First-principles data

SevenNet-0 (machine-learned potential) gives the (100) surface of Rh4Ni5 (space group I4/mmm) (3.9 Å film) a surface energy per unit area of 2.4 J m⁻². r2SCAN+rVV10 gives a (110) slab of Ti₃Ni₂ (space group P4/mmm) (4.2 Å thin film) a density of states within about 0.2 eV of the Fermi energy of 0.948 states/eV per atom. rVV10 gives Bi₃SbP₄S₄ (space group P1) a ΔEf of -0.1 eV/atom. HISS+SOC predicts that an isolated sheet of Tl₂ZrBr₆ (space group R3̄) (1 layer thick) has a conduction band minimum below the vacuum level of 3.7 eV. SevenNet-l3i5 (machine-learned potential) predicts that a (001) slab of ZrCo₄Ge₆ (space group I4̄2m) (12.8 Å thin film) has a surface energy per unit area of 1.0 J m⁻². DFT (LDA) predicts that a (010) slab of RhPtGe₂ (space group Pmn2₁) (5.5 Å thin film) has an E_vac − EF of 5.0 eV. PBEsol+D3 predicts that Zn₈Te₃Se₅ (space group Cm) (remark: doubtful: it includes the strain energy of another functional's geometry) has an enthalpy of mixing ΔH_mix from the R3̄m end members ZnTe and ZnSe of 9.591 meV/atom. DFT-PBEsol predicts that a (110) slab of Ba₄Mg₃Ag (space group P4/mmm) (14.8 Å thin film) has a density of states within about 0.2 eV of the Fermi energy of 0.999 states/eV per atom. DFT-HSE06 gives a (100) slab of Rb₂AgBiCl₆ (space group I4/m) (14.6 Å thin film) a calculated E_gap of 3.3 eV. DFT-r2SCAN predicts that a neutral vacant Au site (Va_Au) (next to 3 As) in Sr₂Au₂PAs (space group P6̄m2) (supercell size: 24 atoms) has a mean outward relaxation of the nearest neighbours around the defect of -0.095 angstrom and a largest displacement magnitude among host-lattice atoms of 0.095 angstrom. optB88-vdW predicts that a neutral vacant Ag site (Va_Ag) in Ba₂AgAuAs₂ (space group P6̄m2) (24-atom supercell, referenced to the pure elements) (remark: doubtful: it includes the strain energy of another functional's geometry) has a defect formation energy of 0.4 eV. PET-OMat-S (machine-learned potential) gives a neutral vacant Zn site (Va_Zn) (site 3 of 3) in ScZr₄Zn₅ (space group P4/mmm) (40-atom supercell, referenced to the pure elements) a defect formation energy of 1.6 eV. DFT-PBEsol predicts that K2TlVSe4 (space group I-42m) has an electron band mass of 1.14 m_0. PBEsol+DMFT gives a (100) film of Pt4Ni5 (about 8 Å thick ({110} on the underlying cubic axes), with Fe for the outermost Ni) a largest paramagnetic-state d-shell local moment at long times of 2.885 Bohr magnetons and a max. instantaneous d moment of 3.017 Bohr magnetons. HSEsol predicts that the (110) surface of NbRh (space group Pmma) (5.1 Å film) has a calculated E_gap of 0.0 eV. Experiment gives bulk NbRh (phase not stated) a band gap of 0 eV (a metal, no gap). HSEsol predicts that the (110) surface of V4Cr5 (space group I4/mmm) (12.2 Å film) (remark: doubtful: it includes the strain energy of another functional's geometry) has a surface energy per unit area of 3.4 J m⁻². N12-SX gives a (100) slab of Ca₂MgSbBi (space group Cmc2₁) (9.4 Å thin film) a calculated minimum direct band gap of 0.758 eV. B3PW91 predicts that Si₃₁Cl (space group R3m) (remark: doubtful: the moment doesn't fit the electron count, so bands are partly filled on this k-mesh) has a calculated E_gap (HOMO-LUMO) of 0.000 eV and a maximum local spin moment of 0.055 Bohr magnetons. DFT-PBEsol gives a (112̄0) slab of InAlBP₃ (space group P3m1) (5.6 Å thin film) a surface energy per unit area of 0.4 J m⁻². DFT-r2SCAN predicts that a (112̄0)-oriented slab of Mg₂InN (thickness ≈ 8 Å, indices referred to the ordered cell, Tl substituted for the outermost In) (remark: doubtful) has a density of states within about 0.2 eV of the Fermi energy of 0.246 states/eV per atom. DFT-r2SCAN gives a (100) slab of Mg₂Pd₅Al (space group Pbam) (8.1 Å thin film) a surface energy per unit area of 1.6 J m⁻². DFT-PBEsol predicts that SnSi₂N₄ (space group Pm) has a V/N of 12 Å^3/atom. DFT-HSE06 gives a neutral Y vacancy in Y2Ge3 (space group Immm) (25-atom cell, Y-rich) (remark: doubtful: it includes the strain energy of another functional's geometry) a defect formation energy of 4.2 eV. DFT-PBEsol predicts that a (111) slab of Cs₂CeI₆ (space group Fm3̄m) (6.8 Å thin film) has a surface energy per unit area of 0.0 J m⁻². DFT-PBEsol predicts that A15 V₃Pd has a ΔEf of -0.2 eV/atom. DFT-HSE06 predicts that an In-on-Ag substitution (In_Ag) in Mo₅Ag₂ (space group I4/mmm) (1 out of 10) (remark: doubtful: the cells may differ in a second way, such as a distortion that only some of them made, so their differences needn't come from the stated change) has a density of states within about 0.4 eV of the Fermi energy of 0.481 states/eV per atom. MACE-MPA-0 (machine-learned potential) predicts that Ti₂ZnO (space group Cmcm) has a G_VRH of 71.84 GPa, an E_VRH of 185.7 GPa, a Poisson's ratio from the Hill-averaged bulk and shear moduli of 0.292, a polycrystalline longitudinal sound velocity of 6.481 km s⁻¹, a transverse acoustic velocity vT in polycrystalline form of 3.510 km s⁻¹ and a θD from elastic constants of 501.0 K. DFT-r2SCAN gives a (112̄0) slab of Mg₃Au₂Ag₂ (space group R3̄m) (9.2 Å thin film) a mean NN distance of 2.751 angstrom, a slab thickness between the outermost nuclei of 7.051 angstrom and a shortest interatomic distance of 2.672 angstrom. DFT (LDA) predicts that NaZnAsO4 (space group I-4) (remark: doubtful) has a hole conductivity effective mass (directional harmonic mean) of 2.992 m_0. r2SCAN+D3(BJ)-ATM predicts that a Ba-on-Sr substitution (Ba_Sr) in SrTiVO₅ (space group C2/c) (1 out of 4) (remark: doubtful: the cells may differ in a second way, such as a distortion that only some of them made, so their differences needn't come from the stated change) has a density of states within about 0.4 eV of the Fermi energy of 0.182 states/eV per atom, a spin polarization near the Fermi level of 92.73 % and a maximum local spin moment of 1.028 Bohr magnetons. DFT-PBEsol gives Ga₈PGeAs₅Sb (space group P1) (near configuration) a calculated E_gap (HOMO-LUMO) of 0.000 eV. DFT (LDA) predicts that Li3BiO4 (space group P2/c) has a calculated width of the largest electronic gap close to EF of 2.260 eV and a calculated E_gap (HOMO-LUMO) of 1.703 eV.